Computed values

crystal, symmetry, case, theory, remark, highest phonon wavenumber at q = 0 (without LO–TO splitting) [cm⁻¹]
Sc4LiCu2Zn, R-3m, -, PET-MAD-S 1.6 (machine-learned potential), without LO-TO splitting, 399
BaAu, Pm-3m, -, PET-MAD-S 1.6 (machine-learned potential), without LO-TO splitting, 79
Pb3Si4C2Ge5, R3m, -, PET-OMAD-S (machine-learned potential), without LO-TO splitting, 723
Au2WS4, I-42m, -, LDA, without LO-TO splitting, 439
TaCr2Ga, P4/mmm, -, PET-OMat-S (machine-learned potential), without LO-TO splitting, 276
ScAu3O6, P-1, -, PBEsol, without LO-TO splitting, 718
Co5NiCu, I4mm, -, EAM (force field), without LO-TO splitting, 308
LaGa2Si2, P-3m1, -, WC, without LO-TO splitting, 316
MgGeN2, Cm, -, PBEsol, without LO-TO splitting, 789
C14H10B2Cl4O4, P-1, -, r²SCAN+D3(BJ), without LO-TO splitting, 3216
InCdGaF6, P312, -, PET-MAD-S 1.6 (machine-learned potential), without LO-TO splitting, 503
Pb4SnSe2Te3, R3m, -, GFN1-xTB (tight binding), without LO-TO splitting, 200
CuAl2SbSe2, I-4m2, -, PET-MAD-S 1.6 (machine-learned potential), without LO-TO splitting, 361
TaNbCo2, P21/m, -, MACE-MPA-0 (machine-learned potential), without LO-TO splitting, 213
ordered Si0.5Ge0.25Sn0.25, Pmm2, biaxially strained by +1.5% in the (001) plane, r2SCAN, without LO-TO splitting, 436
RbUO3, Pm-3m, -, PBEsol, without LO-TO splitting, 402